First-principles data

formula; symmetry; system; method; remark; result
RhPtAl₂; P4/mmm; -; DFT-LDA; -; "density of states within about 0.2 eV of the Fermi level 0.395 states/eV per atom; mean Fermi velocity 6.208 10⁵ m/s"
WMoGeSi₃(010) surface; Amm2; film thickness 4.6 Å; PBE+rVV10L; doubtful; density of states within about 0.2 eV of the Fermi level 0.737 states/eV per atom
NbTaMo₂(110) surface; Fm3̄m; film thickness 6.8 Å; DFT (PBEsol); -; density of states within about 0.2 eV of the Fermi level 1.145 states/eV per atom
delafossite PtCoO₂(112̄0) surface; -; film thickness 8.4 Å; DFT (PBEsol); -; density of states within about 0.2 eV of the Fermi level 0.525 states/eV per atom
rock-salt HfC(001) surface; Fm3̄m; film thickness 11.6 Å; DFT (PBEsol); -; density of states within about 0.2 eV of the Fermi level 0.149 states/eV per atom
1T-NbS₂; -; two-dimensional crystal, 5L; optB88-vdW; -; density of states within about 0.2 eV of the Fermi level 0.573 states/eV per atom
L10 PdPt(110) surface; P4/mmm; film thickness 5.8 Å; DFT (r2SCAN); -; density of states within about 0.2 eV of the Fermi level 1.808 states/eV per atom
HfZrCu(100) surface; I4mm; film thickness 4.7 Å; r²SCAN+SOC; -; density of states within about 0.2 eV of the Fermi level 1.265 states/eV per atom
FeNi; P-6m2; (11-20) surface, 6.3 Å film; DFT (PBE); -; "density of states within about 0.2 eV of the Fermi level 1.047 states/eV per atom; spin polarisation near the Fermi level -71.02 %; largest spin moment on one atom 2.992 μB"
WMoSi₄(110) surface; C2/m; film thickness 11.9 Å; DFT (PBE); -; density of states within about 0.2 eV of the Fermi level 0.448 states/eV per atom
YCoC2; Amm2; (010) surface, 6.8 Å film; DFT (r2SCAN); doubtful; density of states within about 0.2 eV of the Fermi level 0.336 states/eV per atom
In₃N₂As; Imm2; -; DFT-LDA; -; density of states within about 0.2 eV of the Fermi level 0.094 states/eV per atom
NaYAgIn; P4mm; -; DFT (r2SCAN); -; density of states within about 0.2 eV of the Fermi level 0.575 states/eV per atom
ZrTiN2; R-3m; -; DFT (PBEsol); -; "density of states within about 0.2 eV of the Fermi level 0.387 states/eV per atom; mean Fermi velocity 6.885 10⁵ m/s"
TiVO₄(100) surface; I4̄m2; film thickness 7.5 Å; DFT (PBE); -; "density of states within about 0.2 eV of the Fermi level 0.362 states/eV per atom; spin polarisation near the Fermi level 71.52 %; largest spin moment on one atom 0.773 μB"
CoPtAgAl(110) surface; F4̄3m; film thickness 8.6 Å; DFT (PBEsol); doubtful; "density of states within about 0.2 eV of the Fermi level 0.946 states/eV per atom; largest spin moment on one atom 1.537 μB"
Hf2WTiC4; C2/m; (010) surface, 7.9 Å film; DFT (PBEsol); -; density of states within about 0.2 eV of the Fermi level 0.299 states/eV per atom
AgNiAl(110) surface; I4mm; film thickness 6.4 Å; DFT (r2SCAN); -; density of states within about 0.2 eV of the Fermi level 0.382 states/eV per atom
Pd₂Au₃; -; (100) slab, approx. thickness: 8 Å, orientation: {211} (parent cubic basis); DFT (PBE); doubtful; density of states within about 0.2 eV of the Fermi level 0.553 states/eV per atom
Heusler MnCo₂Sb(110) surface; -; film thickness 4.2 Å; r²SCAN+rVV10; -; "density of states within about 0.2 eV of the Fermi level 0.777 states/eV per atom; spin polarisation near the Fermi level -53.71 %; largest spin moment on one atom 3.761 μB"
CoTe₂; -; (010) slab, roughly 9 Å in thickness, outermost Te sites occupied by Se; DFT (PBE); -; "density of states within about 0.2 eV of the Fermi level 0.762 states/eV per atom; spin polarisation near the Fermi level -7.25 %; largest spin moment on one atom 0.583 μB"
TiWN2; P-6m2; (11-20) surface, 7.1 Å film; DFT (PBE); -; density of states within about 0.2 eV of the Fermi level 0.678 states/eV per atom
B2 NiAl(110) surface; -; film thickness 12.3 Å; revPBE; -; density of states within about 0.2 eV of the Fermi level 0.511 states/eV per atom
CoNi₂(0001) surface; P3̄m1; film thickness 12.0 Å; DFT (PBEsol); -; "density of states within about 0.2 eV of the Fermi level 1.274 states/eV per atom; spin polarisation near the Fermi level -74.26 %; largest spin moment on one atom 1.753 μB"
NbSiC₂(112̄0) surface; P6₃mc; film thickness 4.8 Å; DFT-LDA; doubtful: the average over energy may be far from the value at the Fermi level itself, and can even change the other way; density of states within about 0.2 eV of the Fermi level 0.223 states/eV per atom
In2PAs; R-3m; (11-20) surface, 3.9 Å film; DFT (PBEsol); -; density of states within about 0.2 eV of the Fermi level 0.307 states/eV per atom
MnCo₂(0001) surface; P3̄m1; film thickness 17.8 Å; DFT (PBE); doubtful; density of states within about 0.2 eV of the Fermi level 1.640 states/eV per atom
B2 AuMg; Pm-3m; -; PBE+D3(BJ); -; "density of states within about 0.2 eV of the Fermi level 0.281 states/eV per atom; mean Fermi velocity 13.37 10⁵ m/s"
Fe₃Sn(110) surface; Fm3̄m; film thickness 6.3 Å; DFT (PBEsol); -; "density of states within about 0.2 eV of the Fermi level 0.964 states/eV per atom; spin polarisation near the Fermi level -43.63 %; largest spin moment on one atom 2.538 μB"
Co; -; (111) slab, ≈14-Å-thick layer; LDA (VWN); -; "density of states within about 0.2 eV of the Fermi level 1.151 states/eV per atom; spin polarisation near the Fermi level -71.72 %; largest spin moment on one atom 1.746 μB"
Zr; -; (0001) film, about 8 Å thick; revPBE; -; density of states within about 0.2 eV of the Fermi level 1.337 states/eV per atom
CoAl; -; (110) film, about 8 Å thick; DFT (r2SCAN); -; density of states within about 0.2 eV of the Fermi level 0.594 states/eV per atom